DFT results

crystal & symmetry & theory & principal component of the electric field gradient at the magnesium site [×10²¹ V/m²] & asymmetry parameter η of the Mg EFG tensor & abs(C$_{Q}$) for Mg [MHz] & frequency of the uppermost Mg NQR line [MHz] & principal component of the electric field gradient at the copper site [×10²¹ V/m²] & asymmetry parameter η of the Cu EFG tensor \\
\hline
MgCuAl & Fmmm & r2SCAN meta-GGA & -1.35 & 0.94 & 6.49 & 1.73 & -3.53 & 0.57 \\